Calculated properties

## AgZrHf [I4mm], Ti_Zr defect, substituted fraction x = 1/9
DFT-HSE06 results
energy of substitution: 0.3 eV

## GaPdRhTi [I-4m2], neutral v_Ga defect, 32-atom simulation cell
AM05 results
remark: doubtful: the average over energy may be far from the value at the Fermi level itself, and can even change the other way
density of states within about 0.4 eV of the Fermi energy: 0.495 states/eV per atom

## Rh2TaMg [P4/mmm], Nb_Ta defect, substituted fraction x = 1/8
DFT-HSE06 results
energy of substitution: -0.3 eV

## Ga3CuNd [I4mm]
DFT-r2SCAN results
E_f: -0.6 eV/atom

## PtCa2O4 [Pbam], N_O defect (next to 2 Pt), substituted fraction x = 1/16
DFT-HSE06 results
calculated largest Eg near the Fermi energy: 2.197 eV
calculated E_LUMO − E_HOMO: 2.197 eV
total spin moment ms of the cell: 1 Bohr magnetons
maximum atom-resolved spin moment: 0.622 Bohr magnetons

## NbZnF6 [P312], neutral O_i defect, 24-atom simulation cell
DFT-r2SCAN results
density of states within about 0.4 eV of the Fermi energy: 0.553 states/eV per atom

## Co8Cu [I4/mmm], (001) surface, 3.5 Å film
DFT-r2SCAN results
E_vac − EF: 4.6 eV

## (0 1 0)-oriented Ru5V7 surface [Cmmm], 6.3 Å thick layer
DFT-PBEsol results
density of states within about 0.2 eV of the Fermi energy: 1.011 states/eV per atom

## (0 1 0)-oriented AgHfSc surface [Pnma], 9.5 Å thick layer
DFT-r2SCAN results
mean distance to the closest neighbouring atom: 2.919 Å
film thickness (nucleus to nucleus): 8.055 Å
smallest interatomic separation: 2.833 Å

## (0 1 0)-oriented ordered In0.4Al0.6P0.8Sb0.2 surface [Cm], 8.2 Å thick layer
DFT-HSE06 results
mean distance to the closest neighbouring atom: 2.411 Å
film thickness (nucleus to nucleus): 7.184 Å
smallest interatomic separation: 2.317 Å

## Pd4Au2Cu5 [C2/m]
HSE03 results
calculated bandgap: 0.0 eV

## niobium gallium carbide MAX phase [P63/mmc], F_C defect, substituted fraction x = 1/8
r2SCAN+SOC results
density of states within about 0.4 eV of the Fermi energy: 0.375 states/eV per atom

## Zr3TaS8 [R-3m]
rVV10 results
E_f: -1.5 eV/atom

## copper metasilicate [Pmma], Ti_Si defect, 25% Ti doping
r2SCAN+rVV10 results
remark: not the ground state
total spin moment ms of the cell: 4 Bohr magnetons
maximum atom-resolved spin moment: 0.687 Bohr magnetons

## Mn3Co3Si2 [R3m], (11-20) surface, 9.8 Å film
DFT-r2SCAN results
mean distance to the closest neighbouring atom: 2.376 Å
film thickness (nucleus to nucleus): 8.838 Å
smallest interatomic separation: 2.306 Å

## Ru2MgBaO8 [I-4]
DFT-r2SCAN results
maximum atom-resolved spin moment: 1.055 Bohr magnetons
density of states within about 0.4 eV of the Fermi energy: 0.356 states/eV per atom
spin polarization P close to the Fermi level: 14.06 %